Relaxed structures from a DFT study of interstitial Cu at the Ga core of the Lomer edge dislocation in GaP (F-43m)

They can include metastable forms and reference structures, such as a clean host or a free molecule. Learned potentials proposed many of the starting structures, and made any amorphous part.

The defect in the dipole's cell (CuGa280P280, charge +1), relaxed in r2SCAN:
561
Lattice="19.1433 -19.3605 -1.9294 19.1434 19.3605 1.9258 0 0 15.4207" pbc="T T T"
Ga 19.161 -17.303 -0.001
P 17.364 -15.865 -0.002
P 21.18 -15.918 0
Ga 19.657 -11.766 -0.001
Ga 23.493 -11.786 0.007
Ga 15.91 -11.666 -0.001
Ga 12.149 -11.505 -0.001
P 21.592 -10.379 -0.001
P 25.495 -10.446 -0.001
P 10.21 -10.254 -0.001
P 14.079 -10.257 -0.001
P 17.821 -10.332 -0.002
Ga 8.295 -6.421 0.001
Ga 12.12 -6.414 -0.001
Ga 15.87 -6.304 -0.002
Ga 19.592 -6.217 -0.002
Ga 23.449 -6.201 -0.001
Ga 27.378 -6.116 -0.001
Ga 31.319 -6.118 -0.001
P 10.205 -5.163 0.001
P 6.453 -5.038 0.004
P 13.951 -5.018 -0.003
P 17.657 -4.837 -0.002
P 21.468 -4.823 -0.002
P 25.354 -4.764 -0.002
P 33.343 -4.768 -0.002
P 29.349 -4.649 -0.002
Ga 8.982 -1.226 -0.002
Ga 11.409 -1.178 -0.005
Ga 5.226 -0.896 0.042
Ga 15.102 -0.794 0.001
Ga 1.426 -0.741 0.004
Ga 18.952 -0.713 -0.001
Ga 22.833 -0.667 -0.002
Ga 35.854 -0.674 -0.003
Ga 26.782 -0.571 -0.002
Ga 31.913 -0.573 -0.003
P 7.302 0.387 0.106
P 18.786 -18.648 1.926
Ga 17.583 -14.504 1.926
Ga 21.396 -14.547 1.928
P 23.406 -13.195 1.926
P 19.544 -13.136 1.926
P 15.838 -12.992 1.926
Ga 10.21 -8.965 1.927
Ga 14.069 -8.965 1.926
Ga 17.823 -8.991 1.926
Ga 21.597 -8.989 1.927
Ga 25.486 -9.012 1.928
Ga 29.351 -9.018 1.929
P 8.274 -7.707 1.929
P 12.142 -7.702 1.927
P 15.946 -7.62 1.926
P 19.689 -7.585 1.926
P 23.53 -7.606 1.926
P 27.417 -7.553 1.927
Ga 10.208 -3.887 1.931
Ga 6.573 -3.738 1.933
Ga 13.834 -3.709 1.923
Ga 17.467 -3.482 1.926
Ga 21.286 -3.448 1.926
Ga 25.222 -3.366 1.925
Ga 33.471 -3.37 1.926
Ga 29.346 -3.216 1.925
P 8.443 -2.443 1.938
P 11.955 -2.421 1.922
P 15.497 -2.127 1.928
P 19.285 -2.062 1.926
P 23.144 -2.029 1.926
P 35.549 -2.033 1.926
P 27.151 -1.922 1.925
P 31.545 -1.924 1.925
Ga 12.57 1.84 1.929
Ga 7.849 1.854 1.936
Ga 3.87 2.01 1.935
Ga 16.538 2.014 1.926
Ga 20.394 2.06 1.926
Ga 24.178 2.12 1.926
Ga 34.525 2.121 1.924
Ga 27.703 2.578 1.925
Ga 31.002 2.578 1.925
P 10.217 3.001 1.912
P 5.98 3.335 1.935
P 14.434 3.338 1.928
P 18.379 3.443 1.926
P 22.196 3.493 1.926
P 25.76 3.773 1.925
P 32.945 3.774 1.925
P 29.353 4.123 1.925
Ga 8.277 7.439 1.941
Ga 16.074 7.563 1.932
Ga 19.907 7.589 1.927
Ga 23.653 7.69 1.926
Ga 27.415 7.854 1.925
P 10.216 8.899 1.931
P 14.086 8.931 1.938
P 17.971 8.975 1.929
P 21.741 9.023 1.926
P 25.483 9.099 1.926
Ga 23.679 13.038 1.928
Ga 19.952 13.125 1.928
Ga 16.103 13.154 1.929
P 18.082 14.529 1.928
P 21.885 14.499 1.931
P 4.881 -2.183 1.97
Ga 12.175 7.461 1.951
Ga 19.168 -17.3 3.853
P 17.366 -15.866 3.853
P 21.185 -15.918 3.853
Ga 19.656 -11.766 3.853
Ga 23.493 -11.795 3.853
Ga 15.91 -11.667 3.854
Ga 12.149 -11.506 3.854
P 21.593 -10.383 3.853
P 25.492 -10.449 3.853
P 10.21 -10.255 3.854
P 14.079 -10.258 3.854
P 17.82 -10.332 3.854
Ga 8.299 -6.421 3.857
Ga 12.122 -6.413 3.856
Ga 15.87 -6.304 3.853
Ga 19.592 -6.216 3.853
Ga 23.45 -6.201 3.853
Ga 27.377 -6.114 3.853
Ga 31.319 -6.116 3.853
P 10.208 -5.161 3.858
P 6.459 -5.037 3.861
P 13.953 -5.017 3.852
P 17.657 -4.837 3.854
P 21.468 -4.823 3.853
P 25.353 -4.763 3.853
P 33.345 -4.766 3.853
P 29.349 -4.648 3.853
Ga 8.998 -1.19 3.854
Ga 11.419 -1.185 3.854
Ga 5.319 -0.796 3.86
Ga 15.093 -0.788 3.854
Ga 1.461 -0.719 3.856
Ga 18.948 -0.712 3.854
Ga 22.832 -0.666 3.853
Ga 35.866 -0.67 3.852
Ga 26.782 -0.57 3.853
Ga 31.917 -0.572 3.852
P 7.427 0.517 3.854
P 12.989 0.519 3.853
P 3.517 0.662 3.858
P 16.897 0.669 3.854
P 20.772 0.715 3.853
P 24.658 0.788 3.853
P 34.045 0.788 3.852
P 28.232 1.297 3.852
P 30.472 1.298 3.852
Ga 10.213 4.46 3.855
Ga 6.153 4.728 3.864
Ga 14.267 4.721 3.856
Ga 18.165 4.809 3.854
Ga 21.978 4.853 3.853
Ga 25.662 5.093 3.853
Ga 33.045 5.095 3.852
Ga 29.354 5.369 3.852
P 8.251 5.977 3.856
P 12.172 5.981 3.854
P 16.155 6.162 3.854
P 20.018 6.221 3.853
P 23.724 6.365 3.853
P 27.42 6.572 3.852
P 31.287 6.574 3.852
Ga 14.08 10.353 3.863
Ga 17.958 10.361 3.857
Ga 21.733 10.359 3.855
Ga 25.492 10.389 3.854
P 23.61 11.728 3.856
P 12.142 11.807 3.857
P 16.032 11.756 3.859
P 19.865 11.763 3.857
Ga 22.059 15.84 3.868
Ga 18.258 15.902 3.856
P 20.258 17.282 3.861
P 18.786 -18.648 5.78
Ga 17.583 -14.504 5.78
Ga 21.396 -14.547 5.778
P 23.406 -13.195 5.779
P 19.544 -13.135 5.78
P 15.838 -12.991 5.781
Ga 10.213 -8.967 5.782
Ga 14.071 -8.966 5.781
Ga 17.823 -8.991 5.781
Ga 21.597 -8.989 5.778
Ga 25.486 -9.013 5.778
Ga 29.35 -9.018 5.776
P 8.277 -7.711 5.782
P 12.144 -7.704 5.782
P 15.946 -7.619 5.781
P 19.689 -7.585 5.78
P 23.53 -7.606 5.78
P 27.417 -7.553 5.779
Ga 10.207 -3.877 5.782
Ga 6.579 -3.722 5.782
Ga 13.837 -3.711 5.782
Ga 17.466 -3.48 5.781
Ga 21.286 -3.448 5.78
Ga 25.222 -3.365 5.78
Ga 33.475 -3.369 5.78
Ga 29.347 -3.216 5.78
P 8.447 -2.424 5.782
P 11.962 -2.423 5.782
P 4.917 -2.135 5.783
P 15.496 -2.125 5.781
P 19.284 -2.062 5.781
P 23.144 -2.028 5.781
P 35.556 -2.032 5.779
P 27.151 -1.922 5.78
P 31.548 -1.923 5.78
Ga 7.867 1.839 5.783
Ga 12.563 1.836 5.781
Ga 3.885 2.016 5.782
Ga 16.533 2.016 5.781
Ga 20.391 2.061 5.781
Ga 24.177 2.121 5.781
Ga 34.527 2.121 5.779
Ga 27.703 2.578 5.78
Ga 31.003 2.578 5.78
P 10.21 2.991 5.782
P 5.993 3.332 5.782
P 14.427 3.335 5.781
P 18.376 3.443 5.781
P 22.195 3.493 5.781
P 25.76 3.772 5.78
P 32.946 3.774 5.78
P 29.353 4.123 5.78
Ga 8.271 7.43 5.783
Ga 12.149 7.425 5.782
Ga 16.065 7.558 5.781
Ga 19.902 7.586 5.781
Ga 23.652 7.688 5.78
Ga 27.415 7.853 5.78
P 10.209 8.891 5.782
P 14.068 8.911 5.781
P 17.964 8.969 5.781
P 21.738 9.019 5.78
P 25.483 9.096 5.78
Ga 23.685 13.04 5.784
Ga 19.955 13.126 5.786
Ga 16.108 13.16 5.783
P 18.088 14.533 5.784
P 21.889 14.499 5.794
Ga 19.161 -17.303 7.707
P 17.364 -15.865 7.708
P 21.179 -15.918 7.706
Ga 19.657 -11.766 7.707
Ga 23.493 -11.786 7.698
Ga 15.91 -11.667 7.709
Ga 12.15 -11.505 7.709
P 21.591 -10.379 7.706
P 25.495 -10.446 7.708
P 10.211 -10.255 7.71
P 14.08 -10.258 7.709
P 17.821 -10.332 7.709
Ga 8.299 -6.421 7.707
Ga 12.122 -6.414 7.708
Ga 15.87 -6.304 7.71
Ga 19.593 -6.217 7.708
Ga 23.45 -6.201 7.707
Ga 27.378 -6.116 7.706
Ga 31.32 -6.118 7.705
P 10.208 -5.161 7.706
P 6.458 -5.037 7.702
P 13.953 -5.017 7.711
P 17.657 -4.837 7.708
P 21.468 -4.823 7.708
P 25.354 -4.764 7.707
P 33.344 -4.767 7.706
P 29.349 -4.649 7.707
Ga 8.998 -1.19 7.71
Ga 11.419 -1.185 7.711
Ga 5.319 -0.796 7.705
Ga 15.094 -0.788 7.708
Ga 1.46 -0.719 7.709
Ga 18.948 -0.712 7.708
Ga 22.832 -0.666 7.708
Ga 35.865 -0.67 7.707
Ga 26.782 -0.57 7.708
Ga 31.917 -0.572 7.707
P 7.427 0.517 7.711
P 12.99 0.519 7.709
P 3.517 0.662 7.707
P 16.897 0.669 7.708
P 20.772 0.715 7.708
P 24.658 0.788 7.708
P 34.045 0.788 7.706
P 28.232 1.297 7.708
P 30.472 1.298 7.708
Ga 10.213 4.46 7.708
Ga 6.153 4.728 7.7
Ga 14.267 4.721 7.707
Ga 18.165 4.809 7.708
Ga 21.978 4.852 7.708
Ga 25.662 5.093 7.708
Ga 33.045 5.095 7.707
Ga 29.354 5.369 7.708
P 8.251 5.976 7.709
P 12.172 5.981 7.71
P 16.155 6.162 7.708
P 20.018 6.22 7.708
P 23.724 6.365 7.708
P 27.421 6.572 7.708
P 31.287 6.574 7.707
Ga 14.08 10.353 7.7
Ga 17.956 10.357 7.707
Ga 21.734 10.357 7.707
Ga 25.493 10.387 7.708
P 23.611 11.725 7.708
P 12.141 11.806 7.707
P 16.032 11.755 7.705
P 19.863 11.757 7.708
Ga 18.268 15.907 7.709
Ga 22.086 15.87 7.709
P 20.271 17.293 7.708
P 18.77 -18.65 9.634
Ga 17.584 -14.505 9.634
Ga 21.399 -14.547 9.626
P 23.403 -13.178 9.632
P 19.546 -13.135 9.636
P 15.839 -12.991 9.637
Ga 10.211 -8.965 9.637
Ga 14.07 -8.965 9.636
Ga 17.824 -8.991 9.636
Ga 21.599 -8.989 9.634
Ga 25.487 -9.009 9.633
Ga 29.354 -9.017 9.632
P 8.275 -7.707 9.636
P 12.143 -7.702 9.636
P 15.947 -7.62 9.637
P 19.69 -7.585 9.636
P 23.531 -7.605 9.635
P 27.419 -7.553 9.634
Ga 10.208 -3.887 9.634
Ga 6.572 -3.738 9.63
Ga 13.833 -3.709 9.64
Ga 17.467 -3.482 9.635
Ga 21.286 -3.448 9.635
Ga 25.222 -3.366 9.635
Ga 33.471 -3.371 9.634
Ga 29.347 -3.217 9.635
P 8.443 -2.443 9.627
P 11.955 -2.421 9.642
P 4.881 -2.184 9.595
P 15.497 -2.128 9.634
P 19.285 -2.062 9.636
P 23.144 -2.029 9.635
P 35.549 -2.034 9.633
P 27.151 -1.923 9.635
P 31.545 -1.924 9.634
Ga 12.571 1.839 9.634
Ga 7.848 1.852 9.63
Ga 3.869 2.01 9.63
Ga 16.538 2.014 9.635
Ga 20.394 2.06 9.636
Ga 24.178 2.12 9.636
Ga 34.525 2.121 9.634
Ga 27.703 2.578 9.635
Ga 31.002 2.578 9.635
P 5.98 3.334 9.629
P 14.434 3.338 9.635
P 18.38 3.443 9.636
P 22.197 3.493 9.636
P 25.76 3.773 9.635
P 32.945 3.774 9.635
P 29.353 4.123 9.635
Ga 8.277 7.437 9.624
Ga 12.175 7.462 9.612
Ga 16.074 7.562 9.631
Ga 19.907 7.587 9.635
Ga 23.654 7.688 9.635
Ga 27.416 7.853 9.635
P 10.215 8.898 9.633
P 14.086 8.931 9.625
P 17.97 8.972 9.635
P 21.741 9.021 9.635
P 25.484 9.097 9.636
Ga 23.684 13.04 9.632
Ga 19.954 13.125 9.63
Ga 16.105 13.155 9.634
P 18.085 14.53 9.633
P 21.888 14.498 9.623
P 10.219 3.001 9.65
Ga 5.226 -0.897 11.523
P 7.301 0.387 11.462
P 3.483 0.63 11.539
Ga 10.335 4.536 11.523
Ga 6.148 4.756 11.512
P 12.233 6.047 11.538
Ga 22.058 15.839 11.549
Ga 19.146 -17.31 11.564
P 17.359 -15.863 11.564
P 21.166 -15.908 11.563
Ga 19.658 -11.765 11.564
Ga 23.498 -11.784 11.564
Ga 15.91 -11.666 11.564
Ga 12.149 -11.505 11.564
P 21.594 -10.38 11.563
P 25.495 -10.441 11.563
P 10.21 -10.254 11.565
P 14.08 -10.257 11.564
P 17.822 -10.332 11.564
Ga 8.295 -6.421 11.564
Ga 12.12 -6.414 11.564
Ga 15.87 -6.304 11.565
Ga 19.592 -6.217 11.563
Ga 23.45 -6.201 11.563
Ga 27.378 -6.116 11.563
Ga 31.32 -6.118 11.562
P 10.205 -5.162 11.563
P 6.452 -5.038 11.561
P 13.951 -5.018 11.566
P 17.657 -4.837 11.563
P 21.468 -4.823 11.563
P 25.354 -4.764 11.563
P 33.343 -4.768 11.562
P 29.349 -4.65 11.563
Ga 8.982 -1.225 11.566
Ga 11.408 -1.178 11.569
Ga 15.103 -0.794 11.561
Ga 1.425 -0.742 11.56
Ga 18.952 -0.713 11.563
Ga 22.833 -0.667 11.563
Ga 35.854 -0.675 11.561
Ga 26.782 -0.571 11.563
Ga 31.913 -0.573 11.562
P 12.999 0.511 11.555
P 16.902 0.668 11.563
P 20.775 0.714 11.563
P 24.659 0.787 11.563
P 34.038 0.788 11.561
P 28.232 1.298 11.563
P 30.471 1.298 11.563
Ga 14.295 4.731 11.554
Ga 18.177 4.81 11.562
Ga 21.983 4.852 11.564
Ga 25.664 5.094 11.563
Ga 33.045 5.096 11.562
Ga 29.355 5.369 11.563
P 8.276 5.98 11.573
P 16.173 6.171 11.561
P 20.026 6.223 11.563
P 23.728 6.366 11.563
P 27.422 6.573 11.563
P 31.288 6.574 11.563
Ga 14.08 10.352 11.56
Ga 17.959 10.36 11.562
Ga 21.734 10.358 11.562
Ga 25.492 10.389 11.562
P 23.61 11.728 11.56
P 12.143 11.807 11.563
P 16.032 11.754 11.562
P 19.865 11.763 11.56
Ga 18.256 15.9 11.561
P 20.257 17.281 11.555
Cu 8.295 3.541 13.448
P 18.771 -18.65 13.494
Ga 17.584 -14.504 13.493
Ga 21.399 -14.546 13.5
P 23.404 -13.18 13.495
P 19.546 -13.136 13.491
P 15.839 -12.991 13.492
Ga 10.21 -8.965 13.492
Ga 14.07 -8.965 13.492
Ga 17.824 -8.992 13.492
Ga 21.599 -8.989 13.492
Ga 25.486 -9.009 13.493
Ga 29.354 -9.017 13.494
P 8.274 -7.707 13.493
P 12.142 -7.703 13.492
P 15.947 -7.62 13.492
P 19.69 -7.585 13.491
P 23.53 -7.605 13.491
P 27.419 -7.553 13.492
Ga 10.204 -3.889 13.492
Ga 6.559 -3.743 13.492
Ga 13.831 -3.708 13.492
Ga 17.466 -3.482 13.491
Ga 21.286 -3.448 13.491
Ga 25.222 -3.366 13.491
Ga 33.469 -3.372 13.49
Ga 29.346 -3.218 13.491
P 8.431 -2.45 13.492
P 11.949 -2.422 13.492
P 4.878 -2.175 13.493
P 15.495 -2.127 13.491
P 19.284 -2.063 13.491
P 23.144 -2.029 13.491
P 35.546 -2.035 13.49
P 27.151 -1.923 13.491
P 31.544 -1.925 13.49
Ga 7.303 1.42 13.496
Ga 12.686 1.824 13.491
Ga 3.757 1.923 13.492
Ga 16.565 2.017 13.491
Ga 20.404 2.06 13.491
Ga 24.182 2.12 13.491
Ga 34.521 2.119 13.489
Ga 27.704 2.578 13.49
Ga 31.002 2.577 13.49
P 10.485 3.179 13.491
P 5.928 3.411 13.492
P 14.484 3.359 13.492
P 18.398 3.447 13.492
P 22.203 3.494 13.492
P 25.762 3.773 13.491
P 32.944 3.775 13.49
P 29.354 4.124 13.491
Ga 8.277 7.448 13.494
Ga 12.17 7.456 13.493
Ga 16.075 7.563 13.492
Ga 19.908 7.588 13.491
Ga 23.654 7.69 13.491
Ga 27.416 7.854 13.491
P 10.217 8.901 13.492
P 14.084 8.927 13.492
P 17.972 8.975 13.491
P 21.741 9.023 13.49
P 25.484 9.099 13.491
Ga 23.679 13.038 13.488
Ga 19.952 13.125 13.489
Ga 16.103 13.153 13.491
P 18.082 14.528 13.49
P 21.885 14.499 13.486
P 12.998 0.512 15.428
P 3.484 0.632 15.446
P 16.902 0.668 15.42
P 20.775 0.714 15.419
P 24.659 0.787 15.419
P 34.038 0.788 15.418
P 28.232 1.298 15.418
P 30.471 1.298 15.418
Ga 14.294 4.732 15.43
Ga 18.177 4.811 15.421
Ga 21.983 4.853 15.419
Ga 25.664 5.094 15.418
Ga 33.045 5.096 15.418
Ga 29.355 5.37 15.418
P 8.275 5.984 15.416
P 12.231 6.045 15.446
P 16.173 6.172 15.422
P 20.026 6.224 15.42
P 23.727 6.367 15.419
P 27.422 6.574 15.418
P 31.288 6.575 15.418
Ga 14.08 10.352 15.423
Ga 17.958 10.36 15.42
Ga 21.733 10.359 15.419
Ga 25.491 10.389 15.419
P 23.609 11.729 15.418
P 12.143 11.807 15.421
P 16.031 11.754 15.421
P 19.864 11.763 15.419
Ga 22.058 15.84 15.419
Ga 18.253 15.897 15.419
P 20.253 17.278 15.419
Ga 10.326 4.537 15.459
Ga 6.152 4.756 15.472
